First-principles data

* bare Si(100), with buckled dimers (p(2×2)), S atom (in F3S; bonded to 3 F, and to Si of the surface) of reacted SF6 (split into F3S (on Si) and 3 × F (on Si)), coverage 0.85 per nm²: r²SCAN on r²SCAN+rVV10 geometries (remark: other products may be lower) ground-state partial charge on S from Bader analysis 1.21 e
* Pb2ZrTiO6 (space group R3m), hafnium-on-titanium substitution (Hf(Ti)), with the pure elements as reservoirs: r²SCAN with HSE06 band edges (remark: not checked against measurements) formation energy (E_F = E_g/2) -1.11 eV, defect charge state q (E_F at midgap) 0.00 e
* amorphous InGaZnO4 with a low mass density of 4.75 g cm⁻³, O atom (bonded to 1 In, 1 Ga and 1 Zn; 3.69 Å from the defect) at an O vacancy (charge +2; the missing O was bonded to 3 In; nearest metals In at 2.4 Å, In at 2.6 Å, In at 2.9 Å, Zn at 3.1 Å and In at 4.0 Å): r2SCAN (remark: such values missed their lab check; a learned potential made the glass) ¹⁷O QCC (C_Q) 5.11 MHz, quadrupole asymmetry parameter η 0.33
* the gas-phase dissociative ionization e⁻ + BCl2 → BCl⁺ + Cl + 2 e⁻: PBE0-D3(BJ)//ωB97X-D3(BJ) (remark: not checked against measurements) E_th (thermochemical, 0 K) 13.48 eV
* BN (space group F-43m), silicon-on-boron substitution (Si(B)), charge -1, atom: B with 3 N at 1.52 to 1.57 Å, 1 B at 1.80 Å and 1 Si at 2.07 Å, 2.1 Å from the defect: HSE06 ΔSCF on r²SCAN geometries (remark: such values missed their lab check, which had only other elements) B 1s BE shift vs. pristine crystal -1.63 eV
* α-cristobalite SiO2(101) with 4.9 Q³ silanols per nm², reaction OH* + BuSH → SBu* + H2O (BuSH = butanethiol), 1.63 nm² cell: rev-vdW-DF2//r²SCAN+rVV10 (remark: r2SCAN+rVV10 missed its lab check on barriers) E_a from the adsorbed state 1.48 eV, E_TS relative to the separated reactants 0.83 eV
* an adatom of N on free-standing monolayer 2H-MoS2: HSE06 (remark: the same atoms are lower as another defect; not checked against measurements) binding energy of the free neutral atom to the sheet (positive if bound) 0.86 eV
* the gas-phase dissociative ionization e⁻ + GeH3(OtBu) → GeH2(OtBu)⁺ + H + 2 e⁻: B2GP-PLYP-D3(BJ)//ωB97X-D3(BJ) (remark: not checked against measurements) E_th (thermochemical, 0 K) 10.31 eV
* an isolated pair of neutral F and Sn atoms, lowest electronic state found: scalar-relativistic r²SCAN energy of the HOMO with the atoms 0.5 Å apart -4.44 eV, energy of the HOMO with the atoms 0.6 Å apart -2.94 eV, energy of the HOMO with the atoms 0.7 Å apart -3.35 eV, energy of the HOMO with the atoms 0.8 Å apart -3.40 eV, energy of the HOMO with the atoms 0.9 Å apart -3.51 eV, energy of the HOMO with the atoms 1 Å apart -3.98 eV
* C (space group Fd-3m): r2SCAN unit-cell parameter a 3.561 Å [measured: a = 3.567 Å (diamond, 298 K, recovered after high-pressure laser heating, powder XRD)]
* the aqueous oxidation of the Si-Si bond of SiH2(OH)-SiH2PH2 (a cluster model of phosphorus-doped silicon) by H2O2, 3 further explicit waters, etchant at 1 mol/L, multistep oxidation: ωB97M-V/SMD//B3LYP-D4 (remark: this method missed its lab check; the change with temperature is unreliable) free energy of activation ΔG_act (80 °C, max. rise from reactants or any prior minimum) 102.4 kJ/mol, log10(k_Eyring/s⁻¹) per bond at 80 °C with 1 mol/L etchant -2.3
* gaseous GeMe3(iPr), name: isopropyltrimethylgermane: r²SCAN-D4//ωB97X-D3(BJ) (remark: not checked against measurements) IP_vert 8.87 eV, adiabatic ionization energy (AIE) 7.91 eV